Simulation summary

formula  space group  system  method  remark  result  experiment
AlBSb2  No. 31  -  DFT-r2SCAN  -  density 4.998 g/cm³; mean distance to the nearest neighbour 2.384 Å; lattice constant a 3.976 Å; lattice constant b 7.158 Å; lattice constant c 6.568 Å; mean distance from the Sb site to its first shell of neighbours 2.356 Å  -
Cu3Y2AlO6  C2/m  -  optPBE-vdW  -  energy of formation -2.4 eV per atom  -
MgCd2HgSeTe3  Cm  -  DFT-HSE06  -  shortest distance from Te to its first shell of neighbours 2.771 Å; longest distance from Te to its first shell of neighbours 2.856 Å  -
TaNb3P2N2  Cm  -  PET-OMAD-S (machine-learned potential)  -  energy of formation -1.0 eV per atom  -
AuLaS2  No. 12  -  WC  -  mean electron mass 0.41 electron masses  -
CuAgLa2  No. 123  -  DFT-r2SCAN  -  density of states within about 0.2 eV of the Fermi level 0.893 states/eV per atom; mean Fermi velocity 4.211 10⁵ m/s; Drude plasma energy (mean over directions) 4.640 eV; Drude plasma energy (in the basal plane) 4.841 eV; Drude plasma energy (along c) 4.209 eV; resistivity times mean free path, ρλ (mean over directions) 12.45 10⁻¹⁶ Ω m²  -
Al4TeSe2S  No. 6  -  r2SCAN+D3(BJ)  -  volume 26 Å³ per atom  -
LuCsTeSe  No. 160  -  PET-MAD-S 1.6 (machine-learned potential)  -  shear modulus (Hill average) 22.97 GPa; Young's modulus (Hill average) 56.30 GPa; elastic constant C11 60.32 GPa; elastic constant C12 17.78 GPa; elastic constant C13 16.07 GPa; elastic constant C33 91.76 GPa  -
Li2RbSbBr6  No. 148  (0001) plane strained biaxially by -0.8%  DFT-HSE06  -  lattice constant a 6.906 Å; lattice constant c 25.10 Å; density 3.366 g/cm³; mean distance to the nearest neighbour 2.803 Å; shortest distance from Li to its first shell of neighbours 2.717 Å; longest distance from Li to its first shell of neighbours 2.809 Å  -
AlAu  No. 62  -  vdW-DF-C09  doubtful: it relaxed to a cell whose proportions differ from the given one's by over 8%; without LO-TO splitting  top optical phonon 350 cm⁻¹  -
BiInNa2I6  No. 146  -  PET-OMAD-S (machine-learned potential)  -  volume 41 Å³ per atom  -
Al9RuMo2  No. 149  -  vdW-DF-C09  doubtful: it includes the strain energy of another functional's geometry  energy of formation -0.2 eV per atom  -
ScY2Ag  No. 123  -  DFT-HSE06  without LO-TO splitting  top optical phonon 174 cm⁻¹  -
KAgSO4  I-4  -  DFT-PBEsol  without LO-TO splitting  top optical phonon 1039 cm⁻¹  -
Ca3Te2Se  Immm  -  DFT-HSE06  doubtful  mean electron mass 0.36 electron masses  -
Sn2Cr  No. 139  -  DFT-HSE06  without LO-TO splitting  top optical phonon 232 cm⁻¹  -
B3 MgTe  -  (111) plane strained biaxially by -2%  WC  -  energy relative to the unstrained cell 5.221 meV/atom; mean in-plane stress, positive in tension -1.262 GPa  -
NbScCa2O6  No. 148  -  TPSSh  -  computed band gap 4.4 eV  -
SnIn  No. 123  uniaxial strain ε = -2% along [100]  optPBE-vdW  -  density of states within about 0.2 eV of the Fermi level 0.528 states/eV per atom; mean Fermi velocity 10.57 10⁵ m/s  -
rock-salt SnTe  Fm-3m  -  DFT-HSE06  -  lattice constant a 6.354 Å; density 6.376 g/cm³; mean distance to the nearest neighbour 3.177 Å; mean distance from Sn to its 6 nearest neighbours 3.177 Å  a = 6.3 Å (rock salt), density 6.48 g/cm³
Rb2AuI  R3m  -  PET-OMat-S (machine-learned potential)  -  lowest optical phonon at the zone centre (negative if imaginary) 35.22 cm⁻¹  -
Al2Si  P-3m1  -  DFT (LDA)  without LO-TO splitting  top optical phonon 319 cm⁻¹  -
K2Li2SSe  P4mm  -  PET-OMat-S (machine-learned potential)  -  lowest optical phonon at the zone centre (negative if imaginary) 96.32 cm⁻¹; mean lattice thermal conductivity at 300 K 1.945 W/(m K); lattice thermal conductivity across the c axis at 300 K 2.338 W/(m K); lattice thermal conductivity along the c axis at 300 K 1.159 W/(m K); mean lattice thermal conductivity at 300 K with a single isotope of each element 1.969 W/(m K)  -
AuKO2  No. 12  -  r2SCAN+rVV10  -  mean electron mass 0.89 electron masses  -